DFT results

r2SCAN+U+rVV10 run on MnFeO2(OH) (space group Cmc21) finished: formation energy per atom = -1.6 eV/atom